First-principles data

Compound	System	Method	Remark	net Rh GPC at 300 °C [atoms/nm²]	net Rh GPC at 400 °C [atoms/nm²]
Rh(111) surface under thermal ALD of Rh with Rh(CH₂CHCH₂)(CO)₂, O₂ and NH₃ supplied in turn	doses: 10 Pa for 2 s then 100 Pa for 10 s then 100 Pa for 10 s, with 5 s purges	a mean-field microkinetic model on optB88-vdW//rev-vdW-DF2 (worse than guessing on published processes)	this model missed its lab check; depends on steps whose barriers are unknown; the model has no sink for the precursor's carbon, so any that stays limits growth; unlimited, CVD-like growth from an endless supply of gas, with solid C favoured	73	3100